Calculated properties

crystal & space group & theory & result \\
\hline
(100)-oriented monoclinic Cu$_{2}$ZnSiTe$_{2}$Se$_{2}$ surface & C2 & DFT-r2SCAN & surface energy 0.36 J/m² \\
GeSi2C3 & Cmc21 & DD-RSH-CAM with spin-orbit coupling & calculated band gap 3.45 eV \\